DFT results

Calculations on tetragonal Mn2Co3IrSi2 in P-4m2 with DFT (r2SCAN) yield a net moment of 1.2 μB/atom.

With r2SCAN+U, we obtain for rhombohedral LiMg2CoO4 in R-3m a volume of 9 Å³/atom.

Calculations on tetragonal Ce2Co2In in P4/mbm with DFT (r2SCAN) yield a largest atomic moment of 1.12 μB, a magnetisation of 0.00 T and a size of the spin polarisation at Fermi level of 41 %.

With r2SCANh, we obtain for PbZr2SnO6 in R3m a net moment of 0.0 μB/atom.

With DFT (r2SCAN), we obtain for monoclinic Pb2SnIF5 in Cm a volume of 20 Å³/atom.

Calculations on tetragonal ZnBeSe2 in P-4m2 with r2SCANh yield a volume of 20 Å³/atom.

Calculations on PtSnBr6 in R-3 with rev-vdW-DF2 yield a density of 5.31 g/cm³ and an energy above competing phases of 28 meV/atom.

Calculations on monoclinic FePdF6 in P2/c with DFT (r2SCAN) yield a calculated least direct gap of 0.31 eV.

With DFT (r2SCAN), we obtain for V3Al in I4/m an energy of formation of -0.2 eV/atom.

Calculations on orthorhombic BaCo2O3 in Imm2 with r2SCAN+U+rVV10 yield a volume of 14 Å³/atom.

With r2SCAN+U+rVV10, we obtain for LiCoWCl6 in P321 an energy of formation of -1.3 eV/atom.

Calculations on orthorhombic Y6OsCd2 in Immm with DFT (r2SCAN) yield an energy of formation of -0.2 eV/atom.

With DFT (r2SCAN), we obtain for MgCN2 in R-3m a density of 2.46 g/cm³, an energy above competing phases of -317 meV/atom and a cohesive energy of 5.48 eV/atom.

Calculations on cubic Ni2AlSi3 in Pn-3m with DFT (r2SCAN) yield a net moment of 0.0 μB/atom.

With DFT (r2SCAN), we obtain for NaLi2AlF6 in R3 a density of 2.89 g/cm³, an energy above competing phases of 25 meV/atom and a cohesive energy of 4.75 eV/atom.

Calculations on orthorhombic MnPt3O6 in Cmmm with PBEsol, harmonic yield a lowest optical phonon at Γ (negative if imaginary) by PBEsol of 105 cm⁻¹, a highest phonon at Γ without the LO shift by PBEsol of 709 cm⁻¹, a lowest phonon among the waves that double the cell (negative if imaginary) by PBEsol of 48 cm⁻¹, a most imaginary phonon (negative, or 0 if there is none) by PBEsol of 0 cm⁻¹, a top of the phonon spectrum by PBEsol of 743 cm⁻¹ and a mean phonon frequency by PBEsol of 372 cm⁻¹.

With DFT (r2SCAN), we obtain for CoFe5O8 in R-3m a net moment of 0.5 μB/atom.

With DFT (r2SCAN), we obtain for orthorhombic LuMnCo4 in Cmmm a volume of 14 Å³/atom.

With DFT (PBE), we obtain for orthorhombic FeRhGe in Pnma an energy of formation of -0.2 eV/atom.

Calculations on Zr2CoGe2 in C2/m with DFT (r2SCAN) yield an energy of formation of -0.8 eV/atom.

With r2SCAN+U, we obtain for CaMoF6 in P-1 (remark: the magnetic order is undecided) a largest atomic moment of 1.10 μB, a magnetisation of 0.17 T and a lead of parallel spins over the best other order of -0.1 meV per magnetic atom.

Calculations on Ca2LaH7 in I4/mmm with r2SCANh yield a volume of 12 Å³/atom.

Calculations on cubic Pt3In7 in Im-3m with DFT (r2SCAN) yield an energy of formation of -0.5 eV/atom.

Calculations on orthorhombic BaCuF4 in Cmc21 with DFT (r2SCAN) yield a density of 5.34 g/cm³, an energy above competing phases of 0 meV/atom and a cohesive energy of 4.61 eV/atom.